HfSc5Au8 [Cmmm] was studied in PET-OMAD-S (machine-learned potential), where its V/N equals 18.7 A^3/atom.